Computed values

We ran transition-state theory on rev-vdW-DF2//r²SCAN+rVV10 on H2O adsorbed on a full inhibitor layer of ethanol (bound by EtOH → C2H5O* + ½ H2; 4.7 per nm²) on bare Cu(111) (1.48 nm² cell) (remark: r2SCAN+rVV10 missed its lab check on layers' densities and losses; includes a rearrangement of the surface) and found that its log10 of the rate constant for non-dissociative desorption in s⁻¹ at 150 °C is 12.5.